First-principles data

According to PBEsol on HSE06 geometries, La on Zr's site next to interstitial H in monoclinic ZrO2 (space group P21/c) (charge -1, spin 1/2, about C1 symmetry, nucleus: Zr with 7 O at 2.04 to 2.26 Å, 3.34 Å from the atom with the most spin) (remark: hardly checked against measurements for such a metal; this charge is never the stable one; much of the isotropic part may be the PAW potential's error; the isotropic part is numerically unsure by about 3 MHz; the orbital term is left out, and may be large; the isotropic part lacks core polarization) has an isotropic hyperfine parameter a for zirconium-91 of 4.95 MHz.